First-principles data

r2SCAN ΔSCF on HSE06 geometries predicts that a Si atom (bonded to 3 Si at 2.35 to 2.39 Å; 2.1 Å from the defect's centre; 0.7 Å into the Si0.5Ge0.5 from the interface) at a Si vacancy (charge -1; spin moment 1 μB; 2.1 Å into the Si0.5Ge0.5 from the interface) in a stack of pseudomorphic Si0.5Ge0.5 on Si(001) (remark: atoms' shifts narrowly missed their lab check; one small model of the interface; the mean of any spin-split line; includes a move of the unpaired electrons, which photoemission may not show; the frozen core made Si's shifts 12% too large in test molecules) has a Si 2p core-level shift (CLS) referenced to the same atom in the defect-free cell of -0.83 eV.